First-principles data

Within r²SCAN, Sr3Ir3Si2 [Pnma] is found to have an average Bader volume of Sr of 18.5 Å3, an average Bader volume of Ir of 30.3 Å3 and an average Bader volume of Si of 14.4 Å3.
dreyerite (bismuth vanadate) was studied in r²SCAN, where its average Bader volume of Bi equals 16.2 Å3, its average Bader volume of V equals 7.6 Å3 and its average Bader volume of O equals 15.5 Å3.